Q: What does DFT (r2SCAN) give for BaNiIn (#194)?
A: The energy of formation is -0.16 eV/atom.

Q: What does DFT-PBEsol give for Cd2Mg3ZnO6 (#1)?
A: The energy of formation is -1.89 eV/atom.

Q: What does DFT-PBEsol give for Ca3P2O8 (#12) (remark: doubtful: it relaxed to a cell whose proportions differ from the given one's by over 8%)?
A: The energy of formation is -2.95 eV/atom.
Experimentally, Ca3P2O8 (phase not stated) has a formation enthalpy of -4125 kJ/mol, or -3.289 eV/atom (298 K).

Q: What does TM give for ZnGa2Te4 (#166) (remark: doubtful: it includes the strain energy of another functional's geometry)?
A: The energy of formation is -0.25 eV/atom.

Q: What does DFT (LDA) give for Cs2NaAsBr2Cl4 (#139)?
A: The energy of formation is -1.62 eV/atom.

Task: estimate the DFT-PBEsol result for La2PtSe (#166).
Answer: energy of formation -1.48 eV/atom

Q: What does AM05 give for SrYZn (#129)?
A: The energy of formation is -0.07 eV/atom.

Q: What does r2SCAN+SOC give for SrCa3Cl4Br4 (Cm) (remark: doubtful: it includes the strain energy of another functional's geometry)?
A: The energy of formation is -2.60 eV/atom.

Q: What does MS2 give for Cu2C (#225)?
A: The energy of formation is 1.01 eV/atom.

Task: estimate the DFT (LDA) result for PtS2 (#186) (remark: doubtful: it includes the strain energy of another functional's geometry).
Answer: energy of formation -0.52 eV/atom
When PtS2 (P-3m1) is measured, the formation enthalpy is -108.8 kJ/mol.

Task: estimate the PET-MAD-S 1.6+D3(BJ) (machine-learned potential) result for AgCuCdSnS4 (#82).
Answer: energy of formation -0.55 eV/atom

Task: estimate the DFT-PBEsol result for LiYS2 (#141).
Answer: energy of formation -1.91 eV/atom

Q: What does MACE-MPA-0 (machine-learned potential) give for HgPb2Cl4 (#12) (remark: doubtful: it relaxed to a cell whose proportions differ from the given one's by over 8%)?
A: The energy of formation is -1.09 eV/atom.

Task: estimate the DFT (r2SCAN) result for Hf2MoPt (#225).
Answer: energy of formation -0.70 eV/atom

Q: What does DFT-PBEsol give for Cd3Mg2STe4 (#160)?
A: The energy of formation is -0.60 eV/atom.

Task: estimate the r2SCAN+rVV10 result for Sn3S2Se2Te2 (#156).
Answer: energy of formation -0.34 eV/atom

Task: estimate the PET-OMat-S (machine-learned potential) result for Y2Rh2Cu (#71).
Answer: energy of formation -0.66 eV/atom

Q: What does hybrid DFT (HSE06) give for LiSnAs (R-3m) (remark: doubtful: it includes the strain energy of another functional's geometry)?
A: The energy of formation is -0.40 eV/atom.

Task: estimate the DFT (LDA) result for Hf3NbRh2 (#123) (remark: doubtful: it includes the strain energy of another functional's geometry).
Answer: energy of formation -0.61 eV/atom

Task: estimate the DFT (LDA) result for tetragonal BaO2 (I4/mmm).
Answer: energy of formation -2.25 eV/atom
Experimentally, BaO2 (I4/mmm) has a formation enthalpy of -630 kJ/mol (tetragonal, 298 K).

Task: estimate the PET-OMat-S (machine-learned potential) result for Mo3VSi4 (#47).
Answer: energy of formation -0.11 eV/atom

Q: What does hybrid DFT (HSE06) give for Ni3In2Ag (#191) (remark: doubtful: it includes the strain energy of another functional's geometry)?
A: The energy of formation is 0.05 eV/atom.

Q: What does r2SCAN+SOC give for SrCuGe (#187)?
A: The energy of formation is -0.46 eV/atom.

Q: What does SevenNet-l3i5 (machine-learned potential) give for In2Al2Sb3As (#115)?
A: The energy of formation is -0.17 eV/atom.

Q: What does OFR2 give for PdGeSi (#107)?
A: The energy of formation is 0.04 eV/atom.

Task: estimate the DFT-PBEsol result for RuNi2Ga3 (#123).
Answer: energy of formation -0.39 eV/atom

Q: What does DFT-PBEsol give for GaAlO3 (#148)?
A: The energy of formation is -2.51 eV/atom.

Task: estimate the DFT (r2SCAN) result for NaSrSCl (#160).
Answer: energy of formation -2.17 eV/atom

Task: estimate the DFT (LDA) result for AuGeSb (#198) (remark: doubtful: it includes the strain energy of another functional's geometry).
Answer: energy of formation -0.07 eV/atom

Task: estimate the r2SCAN+SOC result for In4As3Sb (#115).
Answer: energy of formation -0.34 eV/atom

Task: estimate the MACE-MPA-0 (machine-learned potential) result for Cs2Ag2SiC3 (#25).
Answer: energy of formation 0.50 eV/atom

Q: What does N12 give for MgMnAu3Sn (#160) (remark: not the ground state)?
A: The energy of formation is -0.02 eV/atom.